formula; symmetry; system; theory; remark; anisotropic component (A∥ − A_iso)/2 of the ⁹¹Zr hyperfine tensor [MHz]
monoclinic ZrO2; P21/c; Cl on O's site next to a vacancy of O, charge +2, spin 1/2, on the O site with 3 Zr at a mean 2.09 Å and the O site with 3 Zr at a mean 2.09 Å, about C1 symmetry, nucleus: Zr with 6 O at 2.03 to 2.28 Å, 3.48 Å from the atom with the most spin; HSE06 hybrid DFT; "hardly checked against measurements for such a metal; the orbital term is left out, and may be large; the isotropic part lacks core polarization"; -10.9
HfZrO₄; Pc; complex formed by Mg replacing Hf and W replacing Hf, polar orthorhombic phase, Hf and Zr in alternate (001) planes, charge -1, spin 1/2, about C1 symmetry, nucleus: Zr with 7 O at 2.02 to 2.26 Å, 3.44 Å from the atom with the most spin; PBEsol on HSE06 geometries; "hardly checked against measurements for such a metal; the isotropic part lacks core polarization"; 0.56
hexagonal La2O3; P-3m1; Zr on La's site next to interstitial H, charge +1, spin 1/2, about C1 symmetry, nucleus: Zr with 5 O at 2.05 to 2.22 Å and 1 H at 2.42 Å, part of the defect, 2.42 Å from the atom with the most spin; PBEsol on HSE06 geometries; "hardly checked against measurements for such a metal; this charge is never the stable one; the orbital term is left out, and may be large; the isotropic part lacks core polarization"; -18.1
m-HfO₂; -; complex formed by Sr replacing Hf and Zr replacing Hf, charge -1, spin 1/2, about C1 symmetry, nucleus: Zr with 7 O at 1.94 to 2.29 Å, part of the defect, 3.84 Å from the atom with the most spin; PBEsol on HSE06 geometries; the isotropic part lacks core polarization; -0.07
ZrSiO₄; I4₁/amd; complex formed by N replacing O and an O vacancy, charge 0, spin 1/2, about Cs symmetry, nucleus: Zr with 1 N at 2.11 Å and 7 O at 2.14 to 2.34 Å, 3.55 Å from the atom with the most spin; HSE06 hybrid DFT; "this charge is never the stable one; the isotropic part lacks core polarization"; -4.17